DFT results

We ran r²SCAN on the (103) facet of Ru1 Ta2 in No. 139 (slab: large) and found that its ΔE_H* (r2SCAN) is -0.995 eV.

When the (01$\bar{1}$2) facet of C3 Ta1 Ti5 in No. 164 (slab: large) is calculated with r²SCAN, the ΔE_H* (r2SCAN) is -1.121 eV.

We ran r²SCAN on the (10-12) surface of LaAuGe in P63mc and found that its ΔE_H* (r2SCAN) is -0.752 eV, its r2SCAN-calculated adsorption energy E$_{ads}$ for CO is -1.00 eV and its difference in adsorption energy (H minus CO) at the r2SCAN level is 0.25 eV.

We ran r²SCAN on the (111) facet of Cu1 O2 Pt1 in No. 53 and found that its ΔE_H* (r2SCAN) is -0.94 eV, its r2SCAN-calculated adsorption energy E$_{ads}$ for CH$_{3}$ is -0.26 eV and its difference in adsorption energy (H minus CH$_{3}$) at the r2SCAN level is -0.68 eV.

We ran r²SCAN on the (100) facet of Ba1 Ge3 Pt1 in No. 107 and found that its ΔE_H* (r2SCAN) is -0.248 eV, its r2SCAN-calculated adsorption energy E$_{ads}$ for CO is -1.16 eV and its difference in adsorption energy (H minus CO) at the r2SCAN level is 0.91 eV.

When the (001) facet of Cu1 Rh1 Zr4 in No. 123 (slab: large) is calculated with r²SCAN, the ΔE_H* (r2SCAN) is -0.741 eV.

When the (114) facet of Ga2 Mn5 Si1 in No. 139 (slab: large) is calculated with r²SCAN, the ΔE_H* (r2SCAN) is -0.77 eV, the ΔE_N* (r2SCAN) is -0.69 eV and the r2SCAN adsorption energy of H relative to that of N is -0.08 eV.

When the (130) facet of O2 Zn1 Zr4 in No. 63 is calculated with r²SCAN, the ΔE_H* (r2SCAN) is -1.40 eV.

We ran r²SCAN on Ga16 Rh7 Zr6 in No. 225 (remark: −0.89 eV on another face) and found that its ΔE_H* (r2SCAN) is -1.60 eV.

We ran r²SCAN on the (201) facet of K2 Na5 in No. 15 and found that its ΔE_H* (r2SCAN) is -0.16 eV.

We ran r²SCAN on the (111) facet of As1 Ni1 Rh1 in No. 129 and found that its ΔE_H* (r2SCAN) is -0.81 eV, its r2SCAN-calculated adsorption energy E$_{ads}$ for CO is -2.081 eV and its difference in adsorption energy (H minus CO) at the r2SCAN level is 1.27 eV.

We ran r²SCAN on the (20$\bar{1}$) facet of Cs1 Se8 V5 in No. 12 and found that its ΔE_H* (r2SCAN) is 0.66 eV.

When the (010) facet of N2 Ti1 Zr2 in No. 12 is calculated with r²SCAN, the ΔE_H* (r2SCAN) is -1.04 eV, the r2SCAN-calculated adsorption energy E$_{ads}$ for OH is -2.255 eV and the difference in adsorption energy (H minus OH) at the r2SCAN level is 1.21 eV.

When the (100) facet of Bi1 Cu3 Ni4 O12 in No. 204 (slab: large) is calculated with r²SCAN, the ΔE_H* (r2SCAN) is -2.36 eV.

When the (110) facet of Ni3 Rh2 in No. 71 is calculated with r²SCAN, the ΔE_H* (r2SCAN) is -0.57 eV, the ΔE_S* (r2SCAN) is -1.992 eV and the r2SCAN adsorption energy of H relative to that of S is 1.43 eV.

When the (001) facet of B2 Ge1 Mn5 in No. 140 is calculated with r²SCAN, the ΔE_H* (r2SCAN) is -0.49 eV, the ΔE_N* (r2SCAN) is -1.55 eV and the r2SCAN adsorption energy of H relative to that of N is 1.06 eV.

We ran r²SCAN on the (111) facet of eta-Mo$_{4}$Ni$_{2}$C and found that its ΔE_H* (r2SCAN) is -0.86 eV.

When the (10$\bar{1}$2) facet of B4 Pu1 Sc1 in No. 191 is calculated with r²SCAN, the ΔE_H* (r2SCAN) is -1.311 eV, the r2SCAN-calculated adsorption energy E$_{ads}$ for CO is -2.40 eV and the difference in adsorption energy (H minus CO) at the r2SCAN level is 1.09 eV.

We ran r²SCAN on the (112) surface of TaNiGe in Pnma (slab: large) and found that its ΔE_H* (r2SCAN) is -1.13 eV, its ΔE_N* (r2SCAN) is -2.31 eV and its r2SCAN adsorption energy of H relative to that of N is 1.18 eV.

We ran r²SCAN on the (0001) facet of Co3 Ge2 Mn1 in No. 164 (slab: large) and found that its ΔE_H* (r2SCAN) is 0.19 eV, its ΔE_N* (r2SCAN) is 0.45 eV and its r2SCAN adsorption energy of H relative to that of N is -0.26 eV.

When the (100) surface of Sr2Ir3O8 in C2/m is calculated with r²SCAN, the ΔE_H* (r2SCAN) is -0.56 eV, the r2SCAN-calculated adsorption energy E$_{ads}$ for CH$_{3}$ is 0.81 eV and the difference in adsorption energy (H minus CH$_{3}$) at the r2SCAN level is -1.37 eV.

We ran r²SCAN on the (001) surface of Sc3CoC4 in Immm (slab: large) and found that its ΔE_H* (r2SCAN) is -0.54 eV.

We ran r²SCAN on the (001) facet of Nb4 Sn3 in No. 139 and found that its ΔE_H* (r2SCAN) is -0.27 eV.

We ran r²SCAN on the (210) facet of alpha-ZrSi in No. 62 and found that its ΔE_H* (r2SCAN) is -0.25 eV.

When the (131) facet of Er1 Ni1 Si2 in No. 63 is calculated with r²SCAN, the ΔE_H* (r2SCAN) is -0.286 eV, the r2SCAN-calculated adsorption energy E$_{ads}$ for CO is -1.88 eV and the difference in adsorption energy (H minus CO) at the r2SCAN level is 1.59 eV.

We ran r²SCAN on the (001) facet of Cu6 Si2 Sr1 in No. 123 and found that its ΔE_H* (r2SCAN) is -0.28 eV, its r2SCAN-calculated adsorption energy E$_{ads}$ for CH$_{3}$ is 0.34 eV and its difference in adsorption energy (H minus CH$_{3}$) at the r2SCAN level is -0.63 eV.

We ran r²SCAN on the (111) facet of Fe1 Pd7 in No. 225 (slab: large) and found that its ΔE_H* (r2SCAN) is -0.62 eV, its r2SCAN-calculated adsorption energy E$_{ads}$ for CO is -1.923 eV and its difference in adsorption energy (H minus CO) at the r2SCAN level is 1.30 eV.

When Ba1 Ni1 Sn3 in No. 107 is calculated with r²SCAN, the ΔE_H* (r2SCAN) is -0.27 eV, the r2SCAN-calculated adsorption energy E$_{ads}$ for CO is -1.71 eV and the difference in adsorption energy (H minus CO) at the r2SCAN level is 1.44 eV.

We ran r²SCAN on the (0001) facet of Ba1 Co1 in No. 166 and found that its ΔE_H* (r2SCAN) is -0.504 eV, its r2SCAN-calculated adsorption energy E$_{ads}$ for CO is -0.85 eV and its difference in adsorption energy (H minus CO) at the r2SCAN level is 0.35 eV.

We ran r²SCAN on the (001) facet of B1 Mo1 Ta1 in No. 127 (slab: large) and found that its ΔE_H* (r2SCAN) is -0.99 eV, its ΔE_N* (r2SCAN) is -3.09 eV and its r2SCAN adsorption energy of H relative to that of N is 2.11 eV.

When the (011) facet of α-Nb$_{2}$C in No. 62 is calculated with r²SCAN, the ΔE_H* (r2SCAN) is -1.29 eV, the ΔE_Cl* (r2SCAN) is -2.78 eV and the r2SCAN adsorption energy of H relative to that of Cl is 1.49 eV.

We ran r²SCAN on C3 N4 Zr8 in No. 12 and found that its ΔE_H* (r2SCAN) is -0.94 eV.